DFT results

The reaction Ge-Ge + HCl → Ge-Cl + H-Ge of one molecule with one Ge-Ge bond in a-GeSe (reacting bond 2.58 Å long, chosen for a low transition-state energy, attacked atom Ge bonded to 3 Se and 1 Ge, leaving atom Ge bonded to 1 Se and 2 Ge, angles 93° and 97° to the bond) was studied in PBE0-D3(BJ) on r²SCAN+rVV10 geometries (remark: a learned potential made the glass; the attacked bond doesn't fully break), where its calculated Γ-point band gap of the cell at the transition state equals 1.94 eV and its calculated Eg (supercell, Γ, product state) equals 2.01 eV. Within PBE0-D3(BJ) on r²SCAN+rVV10 geometries, the reaction Y-O + NH3 → Y-NH2 + H-O of one molecule with one Y-O bond in a-Y2O3 (for a single typical 2.21 Å bond, target Y 6-fold coordinated by O, leaving O 4-fold by Y at 94°, 106° and 132° to the bond) (remark: a learned potential made the glass) is found to have a calculated Eg (Γ point, unreacted cell without the molecule) of 6.05 eV and a calculated Γ-point electronic gap of the cell in the initial state (molecule in place, not yet reacted) of 5.96 eV.